Ba2TiPbO6 (space group Amm2), +3.6% biaxial strain in the (100) plane by SevenNet-l3i5 (machine-learned potential) => energy relative to the unstrained cell 14.48 meV/atom, mean in-plane stress, positive in tension 3.862 GPa
PVO3 (space group P4mm), external pressure of 5 GPa by PBEsol => volume 11.1 Å³ per atom